DFT results

Q: What does r2SCAN+rVV10 give for a Pca2_1 HfO₂ (001) slab in vacuum (6 cation layers) (polar c axis, 1×2 cell, 2 OH⁻ on the P+ face and 2 H⁺ on the P− face, 2 Nd_Hf + 1 V_O per 52 Å² cell, Nd in the outermost cation layer of the P+ face) (remark: this method missed its lab check; the doped film is only metastable with the dopants in the middle)?
A: The segregation energy from the film's middle (negative if favorable) is -0.713 eV per Nd.